Simulation summary

crystal  symmetry  case  theory  remark  result
β-Ga₂O₃  -  (Hᵢ–F_O) defect complex  DFT-HSE06  -  binding energy of the complex (F_O (q = +1) + Hᵢ (q = +1) → (F_O-Hᵢ) (q = +2), isolated defects minus complex) -0.34 eV; binding energy of the complex (F_O (q = +1) + Hᵢ (q = +1) + 2 e⁻ → (F_O-Hᵢ) (q = 0), isolated defects minus complex) 0.35 eV
monoclinic HfO₂  No. 14  (Cuᵢ–N_O) defect complex  DFT-HSE06  the host may rearrange around N_O–Cu_i(+6); N_O–Cu_i(+6) may not be converged  binding energy of the complex (N_O (q = +4) + Cuᵢ (q = +2) → (N_O-Cuᵢ) (q = +6), isolated defects minus complex) -1.53 eV
hafnium zirconium oxide (HfZrO₄)  No. 7  (Al_Hf–Al_Hf) defect complex, chemically ordered alloy  DFT-HSE06  -  binding energy of the complex (EF at midgap, isolated defects minus complex) 0.13 eV; binding energy of the complex (EF at the CBM, isolated defects minus complex) 0.13 eV
α-Al₂O₃  -  (N_O–Ge_Al) defect complex  DFT-HSE06  -  binding energy of the complex (Ge_Al (q = +1) + N_O (q = +1) → (Ge_Al-N_O) (q = +2), isolated defects minus complex) -0.06 eV; binding energy of the complex (Ge_Al (q = +1) + N_O (q = 0) → (Ge_Al-N_O) (q = +1), isolated defects minus complex) 0.40 eV; binding energy of the complex (Ge_Al (q = +1) + N_O (q = -1) → (Ge_Al-N_O) (q = 0), isolated defects minus complex) 1.37 eV; binding energy of the complex (Ge_Al (q = -1) + N_O (q = -1) → (Ge_Al-N_O) (q = -2), isolated defects minus complex) -0.27 eV
monoclinic ZrO₂  -  (Fᵢ–Cl_O) defect complex  DFT-HSE06  the host may rearrange around Cl_O(+3); F_i(+1) can rearrange into a lower defect; F_i can rearrange into a lower defect  binding energy of the complex (Fermi level at the host's own trapped hole's level, isolated defects minus complex) 1.18 eV
4H-SiC  -  (V_C–P_C) defect complex  DFT-r2SCAN  -  binding energy of the complex (P_C (q = +1) + V_C (q = +2) → (P_C-V_C) (q = +3), isolated defects minus complex) -0.50 eV; binding energy of the complex (P_C (q = +1) + V_C (q = +1) → (P_C-V_C) (q = +2), isolated defects minus complex) 0.26 eV; binding energy of the complex (P_C (q = +1) + V_C (q = 0) → (P_C-V_C) (q = +1), isolated defects minus complex) 1.03 eV; binding energy of the complex (P_C (q = +1) + V_C (q = -2) → (P_C-V_C) (q = -1), isolated defects minus complex) 2.00 eV
wurtzite AlN  No. 186  (Sc_Al–B_Al) defect complex  PBE0  -  binding energy of the complex (B_Al (q = +1) + Sc_Al (q = 0) → (B_Al-Sc_Al) (q = +1), isolated defects minus complex) 0.42 eV; binding energy of the complex (B_Al (q = 0) + Sc_Al (q = 0) → (B_Al-Sc_Al) (q = 0), isolated defects minus complex) 0.13 eV
alpha-quartz SiO₂  -  (S_O–Hf_Si) defect complex  DFT-HSE06  some electrons of Hf_Si–S_O(-2) may be the host's own; the host may rearrange around Hf_Si–S_O(-2)  binding energy of the complex (EF at the CBM, isolated defects minus complex) 1.54 eV